* Ca3Ag2Zn [Cmmm], neutral H interstitial, 24-atom cell: r2SCAN meta-GGA displacement d_max of the most displaced host atom 0.140 Å
* GaYN2 [P3m1, No. 156]: TM V/N 14.8 Å³ per atom
* SnGe5 [P63mc, No. 186], neutral point defect V_Ge (site 4 of 5), 48 atoms per supercell: DFT (PBEsol) (remark: doubtful) net magnetic moment of the simulation cell (spin only) 0.382 μB, maximum spin magnetic moment on a single atom 0.025 μB
* CoBaS2O8 [R-3, No. 148], neutral point defect V_Co, 48 atoms per supercell: Hartree-Fock net magnetic moment of the simulation cell (spin only) 11 μB, maximum spin magnetic moment on a single atom 3.453 μB
* Co4Hf3Si4 [Immm, No. 71], neutral point defect Co_Hf (6-fold site), 33-atom cell, chemical potentials of the pure elements: r2SCAN meta-GGA (remark: doubtful: it includes the strain energy of another functional's geometry) formation enthalpy 3.08 eV
* rock-salt HfN [Fm-3m]: BLYP DOS near EF (about ±0.4 eV) 0.291 states/eV per atom
* Al8RuFe3Ni4La4 [I-42m, No. 121]: DFT (PBEsol) V/N 17.4 Å³ per atom
* Al5GaP6 [P-4m2, No. 115], neutral point defect V_P (site 2 of 3), 48-atom cell, chemical potentials of the pure elements: r2SCAN meta-GGA formation enthalpy 4.65 eV
* Al3ZnSr2 [Cm, No. 8]: PET-OMat-S (machine-learned potential) (remark: without LO-TO splitting) maximum zone-center phonon frequency (no LO-TO splitting) 284 cm-1
* WSTe, neutral Te vacancy in a sheet, 48-atom cell: DFT (PBEsol) (remark: doubtful) E_vac − E_CBM 4.83 eV
* ZrW2O8 [C2/m]: r2SCAN+D3(BJ) me* 0.82 mₑ
* VTi2Se6 [C2/m, No. 12]: r2SCAN+D3(BJ) average nearest-neighbor distance around Ti (CN = 6) 2.536 Å